## Hf0.5Zr0.5O2:Zn (Pca2₁, 3.12% cation-site substitution, 1.56% of O sites vacant for charge balance), (111) thin film, in-plane biaxial strain +2%, one Zr16Hf15ZnO63 quasirandom supercell, homogeneous ferroelectric switching along the polar/spacer layer-exchange path
r2SCAN meta-GGA results
remark: not checked against measurements; another path to the same state is lower
polarisation switching barrier: 44.5 meV per formula unit

## boron- and lanthanum-codoped wurtzite AlN, with 12.5% and 12.5% of cation sites occupied, respectively, σ = 0, Al36B6La6N48 SQS (one configuration), homogeneous P reversal, wurtzite → h-BN-like → inverted wurtzite
DFT-LDA results
remark: not checked against measurements
polarisation switching barrier: 249.5 meV per formula unit
energy offset of the reversed-polarization state from the starting state, without dopant migration: -24.6 meV per formula unit
Psp (half the switching charge along c): 130.5 μC/cm²

## polar orthorhombic (Pca21) ZrO2 with Y on 3.12% of the cation sites, Gd on 3.12% of the cation sites and compensating vacancies on 1.56% of the O sites, stress-free, one quasi-random Zr30YGdO63 cell, lowest unconstrained path found for polarization reversal in 32 formula units
HSE06 on r2SCAN+rVV10 geometries results
remark: not checked against measurements
polarisation switching barrier: 27.9 meV per formula unit

## polar o-ZrO2 co-doped on the cation sublattice with Ca (6.25%) and Mo (6.25%), stress-free, single Zr28Ca2Mo2O64 special quasirandom structure, lowest-barrier path found without constraints for polarization reversal in 32 formula units
r2SCAN meta-GGA results
remark: not checked against measurements; the path passes a structure below both polar states; its saddle is one of uniform reversal
polarisation switching barrier: 4.3 meV per formula unit

## zinc- and hafnium-codoped wurtzite AlN, with 8.33% and 8.33% of cation sites occupied, respectively, (0001) film, in-plane biaxial strain -2%, a single quasi-random Al40Zn4Hf4N48 configuration, best (lowest) unconstrained path found for reversing P in 48 f.u.
r2SCAN+rVV10 results
remark: not checked against measurements
polarisation switching barrier: 94.9 meV per formula unit

## Pca2_1 HfO2 with 12.5 cat.% Y clustered on adjacent cation sites and compensating V_O on 3.12% of O sites, Hf28Y4O62 cell at zero stress, coherent polarization reversal along the Pbcm pathway, O ions moving across the cation planes
DFT (PBEsol) results
remark: not checked against measurements
polarisation switching barrier: 175.5 meV per formula unit
energy offset of the reversed-polarization state from the starting state, without dopant migration: 11.9 meV per formula unit
Psp (half the switching charge along c): 70.9 μC/cm²

## polar orthorhombic (Pca21) ZrO2, (011) film at +1% biaxial strain, uniform polarization reversal through the tetragonal structure
DFT-LDA results
remark: not checked against measurements
polarisation switching barrier: 45.1 meV per formula unit
Psp (half the switching charge along c): 54.4 μC/cm²

## polar orthorhombic (Pca21) ZrO2 with Sc on 12.5% of the cation sites and compensating vacancies on 3.12% of the O sites, (111) film at 0% biaxial strain, one quasi-random Zr28Sc4O62 cell, lowest unconstrained path found for polarization reversal in 32 formula units
DFT (PBEsol) results
remark: not checked against measurements; the polar phase is strongly distorted
polarisation switching barrier: 8.5 meV per formula unit